According to DFT-r2SCAN, Pd$_3$AgCu$_2$ (P4/mmm) has a bulk resistivity at room temperature of 4 μΩ cm. According to revM06, Sr$_4$SbBr$_5$ (C2/m) has a theoretical energy gap of 3.3 eV. According to WC, Ta$_3$Al$_5$ (Cmmm) has a density of states within about 0.2 eV of the Fermi energy of 0.493 states/eV per atom. According to DFT-r2SCAN, Ga$_3$AlAs$_2$Sb$_2$ (Pmm2) (remark: without LO-TO splitting) has a highest Γ-point phonon frequency of 355 cm⁻¹. At the AM05 level, BaSrAg2Te2F2 (P4mm) shows a hole effective mass (harmonic mean over directions) of 0.446 m0. At the DFT-PBEsol level, HfZrAs$_2$S$_2$ (Imm2) shows a lowest Γ-point phonon frequency excluding acoustic modes (imaginary reported as negative) of 107.1 cm⁻¹. According to PBEsol+DMFT, HfV$_2$S$_4$Se$_2$ (P-3m1) has a largest screened d-shell local moment in the paramagnetic phase of 0.798 μ_B, a maximum equal-time d-shell moment of 1.931 μ_B and a ratio of the quasiparticle effective mass to the band mass of 1.754. According to MACE-MPA-0 (machine-learned potential), Cs$_2$KIrH$_6$ (Fm-3m) has a compression modulus of 26 GPa. At the PET-OMat-S (machine-learned potential) level, TiMoSi3C5 (P3m1) (-1% biaxial strain in the (0001) plane) shows a volume per atom of 11 Å3/atom. At the r2SCAN+D3(BJ)-ATM level, Ti$_2$BN (Cmcm) shows a volume per atom of 10 Å3/atom. At the DFT-r2SCAN level, CsLiGeF$_6$ (P312) shows a theoretical minimum vertical band gap of 7.253 eV. At the PET-OMat-S (machine-learned potential) level, NaMoCl$_6$ (R-3) (+3% uniaxial strain along [0001]) (remark: without LO-TO splitting) shows a highest Γ-point phonon frequency of 344 cm⁻¹. At the optB88-vdW level, Ga$_3$AlNAs$_3$ (Pm) (remark: doubtful: it includes the strain energy of another functional's geometry) shows a ΔE$_f$ of -0.4 eV atom⁻¹. According to DFT-r2SCAN, Sc$_5$CuS$_8$ (F-43m) has an electron effective mass m* of 0.63 m0. According to DFT-PBEsol, YGaAl2N4 (Cm) has a compression modulus of 161 GPa. According to HSE12s, Y$_3$RhAl$_3$Sn$_2$ (P-62m) has a density of states within about 0.2 eV of the Fermi energy of 0.219 states/eV per atom, an arithmetic mean of the Voigt and Reuss shear moduli of 62.00 GPa, a Hill Young's modulus E$_H$ of 150.4 GPa, a second-order elastic constant C$_{11}$ of 143.8 GPa, a second-order elastic constant C$_{12}$ of 47.14 GPa and a second-order elastic constant C$_{13}$ of 58.76 GPa.